CoNi3Se8 (C2/m) by r2SCAN+rVV10 -> dNN(Co–Se) 2.36 Å, dNN(Ni–Se) 2.36 Å
PtPdNiTa (I-4m2) by r2SCAN meta-GGA -> dNN(Pd–Pt) 2.71 Å, dNN(Ta–Ni) 2.71 Å
ZnPtRuSc (Pmmm) by r2SCAN meta-GGA -> dNN(Pt–Zn) 2.69 Å, dNN(Sc–Ru) 2.69 Å
Tl2NaAsCl6 (R-3) by r2SCAN+rVV10 -> dNN(As–Cl) 2.49 Å, dNN(Na–Cl) 2.70 Å, dNN(Tl–Cl) 3.20 Å
AlZn6Pd2 (C2/m) by r2SCAN meta-GGA -> smallest zinc–zinc separation d_min 2.54 Å, dNN(Pd–Al) 2.57 Å
ZnAu3Pd2 (P-1) by r2SCAN meta-GGA -> dNN(Pd–Zn) 2.64 Å, dNN(Au–Zn) 2.70 Å, dNN(Pd–Au) 2.76 Å
RhNiCeAs2 (P4/nmm) by r2SCAN meta-GGA -> dNN(Ni–As) 2.44 Å, dNN(Rh–As) 2.44 Å, dNN(Ce–Ni) 3.17 Å
AlRu5Hf2B2 (P4/mbm) by r2SCAN meta-GGA -> dNN(Ru–B) 2.19 Å, dNN(Ru–Al) 2.60 Å, dNN(Hf–B) 2.62 Å
NbKCsF6 (P-31c) by r2SCAN meta-GGA -> dNN(Nb–F) 1.99 Å, dNN(K–F) 2.64 Å, dNN(Cs–F) 3.01 Å
InAu4Sr3 (Immm) by r2SCAN meta-GGA -> smallest gold–gold separation d_min 2.76 Å, dNN(Au–In) 2.80 Å, dNN(Sr–Au) 3.20 Å
NbRbCl6 (R-3) by r2SCAN+rVV10 -> dNN(Nb–Cl) 2.36 Å, dNN(Rb–Cl) 3.48 Å
AlNaRb2H6 (Fm-3m) by r2SCAN meta-GGA -> dNN(Al–H) 1.78 Å, dNN(Na–H) 2.36 Å, dNN(Rb–H) 2.94 Å
KCs3Sb2O5 (Cm) by r2SCAN+rVV10 -> dNN(Sb–O) 1.91 Å, dNN(K–O) 2.65 Å, dNN(Cs–O) 3.07 Å
Tl3Sc2VSe6 (C2/m) by r2SCAN+rVV10 -> dNN(V–Se) 2.59 Å, dNN(Sc–Se) 2.71 Å, dNN(Tl–Se) 3.21 Å
Co3Th3Sb4 (I-43d) by r2SCAN meta-GGA -> dNN(Co–Sb) 2.67 Å, dNN(Th–Co) 2.95 Å
Ti2CrSe4 (C2/m) by r2SCAN meta-GGA -> dNN(Ti–Se) 2.53 Å, dNN(Cr–Se) 2.61 Å
Ni2ZrSc2 (P4/mbm) by r2SCAN meta-GGA -> smallest nickel–nickel separation d_min 2.34 Å, dNN(Zr–Ni) 2.55 Å, dNN(Sc–Ni) 2.83 Å
C6H12N2NiO6 (P21) by r2SCAN+U+rVV10 -> dNN(H–O) 0.98 Å, dNN(N–H) 1.02 Å, dNN(H–C) 1.09 Å, dNN(C–O) 1.23 Å, dNN(Ni–O) 2.01 Å
RhZr8 (I4/mmm) by r2SCAN meta-GGA -> dNN(Zr–Rh) 2.90 Å, smallest zirconium–zirconium separation d_min 3.05 Å
Nb2ZrGe (Cmcm) by r2SCAN meta-GGA -> smallest niobium–niobium separation d_min 2.73 Å, dNN(Nb–Ge) 2.76 Å, dNN(Zr–Ge) 2.81 Å
Rh3HfMg2 (P-3m1) by r2SCAN meta-GGA -> dNN(Mg–Rh) 2.67 Å, dNN(Hf–Rh) 2.71 Å
GeClF3 (P21) by r2SCAN+rVV10 -> dNN(Ge–F) 1.69 Å, dNN(Ge–Cl) 2.08 Å
ZnRh4Sc5 (P4/mmm) by r2SCAN meta-GGA -> dNN(Sc–Rh) 2.77 Å, dNN(Sc–Zn) 2.87 Å
YAg2NaCl6 (R3) by r2SCAN+rVV10 -> dNN(Y–Cl) 2.63 Å, dNN(Ag–Cl) 2.65 Å, dNN(Na–Cl) 2.71 Å